{"compound": "Sr2HfS4", "space_group": "I4/mmm", "method": "PBEsol", "incompressibility [GPa]": 66}
{"compound": "AsSe3S2F", "space_group": "P1", "method": "HSE06+D3(BJ)", "incompressibility [GPa]": 16}